MoV2Nb8, (100)-oriented film, thickness t ≈ 8 Å (ordered-cell indices), Ta substitution at the outermost V sites by GGA-PBEsol => mean nearest-neighbor separation 2.696 angstrom, vertical height h between the lowest and highest atoms 6.461 angstrom, nearest-neighbour separation between a substitutional atom and the host film 2.639 angstrom
(100)-oriented NbZrHf2N4 surface (I-4m2), slab thickness = 11.2 Å by r²SCAN => mean nearest-neighbor separation 2.197 angstrom, geometric slab thickness excluding atomic radii 9.386 angstrom, shortest nearest-neighbor distance 2.113 angstrom
(11-20)-oriented ZnLi4N2 surface (R-3m), slab thickness = 7.2 Å by HSE => mean nearest-neighbor separation 1.916 angstrom, geometric slab thickness excluding atomic radii 5.511 angstrom, shortest nearest-neighbor distance 1.832 angstrom
Ta2NiS6 (C2/m), 2D sheet, 2 layers thick by r²SCAN+D3(BJ) => mean nearest-neighbor separation 2.317 angstrom, vertical height h between the lowest and highest atoms 9.402 angstrom, mean layer spacing 5.898 angstrom
CdLiI3 (C2/m), 2D sheet, 1 monolayer by HSE06+D3 => mean nearest-neighbor separation 2.806 angstrom, vertical height h between the lowest and highest atoms 10.14 angstrom, unit-cell parameter a 4.323 angstrom, b 14.58 angstrom
(010)-oriented Zn4Ca3 surface (Immm), slab thickness = 4.4 Å by r²SCAN => mean nearest-neighbor separation 2.735 angstrom, geometric slab thickness excluding atomic radii 2.491 angstrom, shortest nearest-neighbor distance 2.473 angstrom
(10-10)-oriented GaCuMn surface (P-62m), slab thickness = 20.1 Å by r²SCAN => mean nearest-neighbor separation 2.535 angstrom, geometric slab thickness excluding atomic radii 18.60 angstrom, shortest nearest-neighbor distance 2.467 angstrom
(10-11)-oriented Co6TaSi6 surface (P6/mmm), slab thickness = 3.6 Å by r²SCAN => mean nearest-neighbor separation 2.218 angstrom, geometric slab thickness excluding atomic radii 4.250 angstrom, shortest nearest-neighbor distance 2.141 angstrom
Zr6PdIn (I4/mmm), (100) surface, 11.0 Å film by r²SCAN => mean nearest-neighbor separation 2.959 angstrom, geometric slab thickness excluding atomic radii 9.417 angstrom, shortest nearest-neighbor distance 2.833 angstrom
(100)-oriented SnGa2Pt7 surface (I4/mmm), slab thickness = 4.0 Å by r²SCAN => mean nearest-neighbor separation 2.568 angstrom, geometric slab thickness excluding atomic radii 2.482 angstrom, shortest nearest-neighbor distance 2.481 angstrom
IrSbAs, (001)-oriented film, thickness t ≈ 9 Å (ordered-cell indices), P substitution at the outermost As sites by GGA-PBEsol => mean nearest-neighbor separation 2.412 angstrom, vertical height h between the lowest and highest atoms 6.973 angstrom, nearest-neighbour separation between a substitutional atom and the host film 2.242 angstrom
(010)-oriented CoFe4 surface (Fmmm), slab thickness = 7.9 Å by GGA-PBEsol => mean nearest-neighbor separation 2.391 angstrom, geometric slab thickness excluding atomic radii 5.984 angstrom, shortest nearest-neighbor distance 2.337 angstrom
(0001)-oriented C40 tantalum digermanide surface, slab thickness = 11.2 Å by r²SCAN => mean nearest-neighbor separation 2.586 angstrom, geometric slab thickness excluding atomic radii 9.443 angstrom, shortest nearest-neighbor distance 2.547 angstrom
As2O3 (arsenious oxide) (C2), 2D sheet, 1 monolayer by HSE06+D3 => mean nearest-neighbor separation 1.776 angstrom, vertical height h between the lowest and highest atoms 1.620 angstrom, unit-cell parameter a 4.555 angstrom, b 8.589 angstrom
InGa4Sb5 (Imm2), (100) surface, 8.8 Å film by HSE => mean nearest-neighbor separation 2.666 angstrom, geometric slab thickness excluding atomic radii 7.321 angstrom, shortest nearest-neighbor distance 2.635 angstrom
vacancy-ordered double perovskite cesium hexabromostannate(IV), (111) surface plane, slab thickness = 18.7 Å by r²SCAN => mean nearest-neighbor separation 2.897 angstrom, geometric slab thickness excluding atomic radii 15.72 angstrom, shortest nearest-neighbor distance 2.622 angstrom
(010)-oriented NiPd2Te2 surface (Ibam), slab thickness = 16.9 Å by r²SCAN => mean nearest-neighbor separation 2.585 angstrom, geometric slab thickness excluding atomic radii 14.90 angstrom, shortest nearest-neighbor distance 2.523 angstrom
(001)-oriented Pd4BaB surface (Pnma), slab thickness = 17.9 Å by r²SCAN => mean nearest-neighbor separation 2.298 angstrom, geometric slab thickness excluding atomic radii 17.36 angstrom, shortest nearest-neighbor distance 2.065 angstrom
Ca3Ag3AsSb2 (P-62m), (10-10) surface, 6.3 Å film by r²SCAN => mean nearest-neighbor separation 2.882 angstrom, geometric slab thickness excluding atomic radii 4.922 angstrom, shortest nearest-neighbor distance 2.795 angstrom
Cu2GeSe3 (Cmc21), (100) surface, 11.7 Å film by HSE => mean nearest-neighbor separation 2.360 angstrom, geometric slab thickness excluding atomic radii 9.960 angstrom, shortest nearest-neighbor distance 2.321 angstrom
(100)-oriented Al4InSb5 surface (I-4), slab thickness = 4.9 Å by GGA-PBEsol => mean nearest-neighbor separation 2.799 angstrom, geometric slab thickness excluding atomic radii 4.249 angstrom, shortest nearest-neighbor distance 2.706 angstrom
(001)-oriented monoclinic wolframite-type cupric tungstate surface, slab thickness = 10.0 Å by HSE (remark: not the ground state) => mean nearest-neighbor separation 1.820 angstrom, geometric slab thickness excluding atomic radii 9.323 angstrom, shortest nearest-neighbor distance 1.730 angstrom
SnVSe4 (C2/m), 2D sheet, 2 layers thick by r²SCAN+D3(BJ) => mean nearest-neighbor separation 2.559 angstrom, vertical height h between the lowest and highest atoms 9.434 angstrom, mean layer spacing 6.117 angstrom
(110)-oriented Co5ZrHf4 surface (P4/mmm), slab thickness = 8.8 Å by r²SCAN => mean nearest-neighbor separation 2.627 angstrom, geometric slab thickness excluding atomic radii 6.936 angstrom, shortest nearest-neighbor distance 2.540 angstrom
(110)-oriented Pt3Co surface (Pmmm), slab thickness = 8.8 Å by r²SCAN => mean nearest-neighbor separation 2.655 angstrom, geometric slab thickness excluding atomic radii 6.759 angstrom, shortest nearest-neighbor distance 2.590 angstrom
BaIr (R-3m), (11-20) surface, 4.4 Å film by GGA-PBEsol => mean nearest-neighbor separation 2.708 angstrom, geometric slab thickness excluding atomic radii 2.107 angstrom, shortest nearest-neighbor distance 2.385 angstrom
BiPdMg4, (001)-oriented film, thickness t ≈ 10 Å (ordered-cell indices), Zn substitution at the outermost Mg sites by GGA-PBEsol => mean nearest-neighbor separation 2.692 angstrom, vertical height h between the lowest and highest atoms 8.316 angstrom, nearest-neighbour separation between a substitutional atom and the host film 2.621 angstrom
(101)-oriented SnIn2Ag2 surface (P4/mbm), slab thickness = 7.6 Å by r²SCAN => mean nearest-neighbor separation 2.847 angstrom, geometric slab thickness excluding atomic radii 7.026 angstrom, shortest nearest-neighbor distance 2.785 angstrom
(001)-oriented Mo3VNb surface (Cmcm), slab thickness = 8.8 Å by r²SCAN => mean nearest-neighbor separation 2.615 angstrom, geometric slab thickness excluding atomic radii 6.792 angstrom, shortest nearest-neighbor distance 2.530 angstrom
Y2Cr2CSi2 (C2/m), (100) surface, 4.3 Å film by r²SCAN => mean nearest-neighbor separation 2.229 angstrom, geometric slab thickness excluding atomic radii 3.437 angstrom, shortest nearest-neighbor distance 1.894 angstrom
PdSe2 (palladium diselenide) (Pa-3), (001) surface plane, slab thickness = 6.2 Å by r²SCAN => mean nearest-neighbor separation 2.468 angstrom, geometric slab thickness excluding atomic radii 4.785 angstrom, shortest nearest-neighbor distance 2.433 angstrom
IrRh2CoAl4 (R-3m), (11-20) surface, 10.4 Å film by r²SCAN => mean nearest-neighbor separation 2.493 angstrom, geometric slab thickness excluding atomic radii 8.538 angstrom, shortest nearest-neighbor distance 2.416 angstrom